Computed values

DFT (r2SCAN) run on Hf2Cd in I4/mmm (remark: metallic, and in good metals electrons carry most of the heat) finished: bulk-to-shear modulus ratio = 1.97, longitudinal sound velocity v_L = 3.62 km s⁻¹, transverse elastic wave velocity v_t = 1.99 km s⁻¹, v_m = 2.22 km s⁻¹, Debye characteristic temperature = 237 K, minimum lattice contribution to the thermal conductivity = 0.54 W m-1 K-1
r2SCAN+U+rVV10 run on tetragonal Rb2WI2Cl4 in I4/mmm finished: m_e* (∥ ab) = 1.8 m_e
DFT (r2SCAN) run on orthorhombic EuPdPt in Imma finished: resistivity–mean free path product along the worst axis = 20.4 ×10⁻¹⁶ Ω m², transport spin polarization P_t = 13 %
DFT (r2SCAN) run on hexagonal BaNiCuSi in P63mc finished: CIELAB lightness L* = 77, CIELAB a* = 0.00, CIELAB b* = 15, C* = 15
r2SCAN+rVV10 run on monoclinic C12H12Br4O2 in C2/c finished: elastic constant C44 = 1.7 GPa, elastic constant C55 = 2.1 GPa, elastic constant C66 = 10.0 GPa, elastic constant C15 = 2.8 GPa, elastic constant C25 = -1.9 GPa, elastic constant C35 = -0.2 GPa
DFT (r2SCAN) run on tetragonal CuZrF6 in I4/mmm finished: E_hull = 51 meV per atom, cohesive energy E_c = 5.02 eV atom⁻¹, ρ_calc = 3.42 g/cm³
hybrid DFT (HSE06) run on tetragonal Sr2Ca2Bi2Se in I4/mmm finished: calculated band gap E_g = 0.95 eV
r2SCAN+U run on monoclinic Sr2CoPoO6 in P21/c finished: calculated minimum vertical gap between the valence and conduction bands = 0.62 eV, calculated energy gap including spin-orbit interaction = 0.64 eV
DFT (r2SCAN) run on monoclinic Pd8Cu2Ge in C2/m finished: real dielectric function ε_1(633 nm) = -10, dielectric loss factor ε″ at 633 nm wavelength = 20
DFT (r2SCAN) run on monoclinic Ag2GeO2F2 in C2/m finished: E_hull = 32 meV per atom, cohesive energy E_c = 3.85 eV atom⁻¹, ρ_calc = 7.00 g/cm³
DFT (r2SCAN) run on trigonal AlSnTaO6 in P-31c finished: elastic constant C11 = 407 GPa, elastic constant C12 = 156 GPa, elastic constant C13 = 147 GPa, elastic constant C33 = 302 GPa, elastic constant C44 = 129 GPa, elastic constant C15 = 4.4 GPa
DFT (r2SCAN) run on Bi4O5I2 in P21 finished: occupation n_5p per I atom = 5.5, I 5p-band center vs. VBM (occupied states) = -0.96 eV
DFT (r2SCAN) run on Pt2ZnIn in I4/mmm finished: spectral position of the reflectivity minimum = 540 nm, dip reflectance = 41 %
r2SCAN+rVV10 run on tetragonal CuIn3P2Te2 in P-4m2 finished: mean Bader basin volume V_Bader of Cu = 16.8 Å3, mean Bader basin volume V_Bader of In = 22.6 Å3, mean Bader basin volume V_Bader of P = 30.4 Å3, mean Bader basin volume V_Bader of Te = 37.6 Å3
DFT (r2SCAN) run on tetragonal VNi15Al4 in P4/mmm finished: mean Bader basin volume V_Bader of V = 8.9 Å3, mean Bader basin volume V_Bader of Ni = 12.6 Å3, mean Bader basin volume V_Bader of Al = 5.0 Å3
DFT (r2SCAN) run on Ti5VIr6 in Immm finished: N(E_F) including spin-orbit coupling = 0.43 per eV per atom, cohesive energy with SOC = 6.43 eV atom⁻¹
r2SCAN+U+rVV10 run on W2NI8 in P-1 finished: resistivity–mean free path product along the worst axis = 231 ×10⁻¹⁶ Ω m², transport spin polarization P_t = 98 %
DFT (r2SCAN) run on monoclinic Ca4NiZn in C2/c finished: mean Bader basin volume V_Bader of Ca = 19.8 Å3, mean Bader basin volume V_Bader of Ni = 40.2 Å3, mean Bader basin volume V_Bader of Zn = 56.1 Å3
r2SCAN+rVV10 run on tetragonal Sr2CuAu3Sb4 in P-4m2 finished: Sr 4d contribution to N(E_F) in states per eV per Sr atom = 0.18, Cu 3d contribution to N(E_F) in states per eV per Cu atom = 0.12, Au 5d contribution to N(E_F) in states per eV per Au atom = 0.11, Sb 5s contribution to N(E_F) in states per eV per Sb atom = 0.039, Sb 5p contribution to N(E_F) in states per eV per Sb atom = 0.41
DFT (r2SCAN) run on Ce2EuSi2S8 in Cc finished: volume = 24.4 A^3/atom
DFT (r2SCAN) run on hexagonal ZrFe3 in P63/mmc finished: mean Bader basin volume V_Bader of Zr = 14.5 Å3, mean Bader basin volume V_Bader of Fe = 14.2 Å3
DFT (r2SCAN) run on hexagonal ZrTi5Sn3 in P63/mcm finished: net magnetic moment μ = 0.00 μB/atom
DFT (r2SCAN) run on Mn8Sn2B3 in Pmmn finished: elastic constant C44 = 70.2 GPa, elastic constant C55 = 73.6 GPa, elastic constant C66 = 110 GPa
DFT (r2SCAN) run on sarabauite (CaSb10O10S6) finished: occupation n_5s per Sb atom = 1.6, Sb 5s-band center vs. VBM (occupied states) = -7.27 eV, occupation n_5p per Sb atom = 1.7, Sb 5p-band center vs. VBM (occupied states) = -3.75 eV, occupation n_2p per O atom = 5.0, O 2p-band center vs. VBM (occupied states) = -3.93 eV